Simulation summary

When tetragonal rutile SnO₂(210) is calculated with r2SCAN, the surface energy per unit area is 1.61 J/m^2.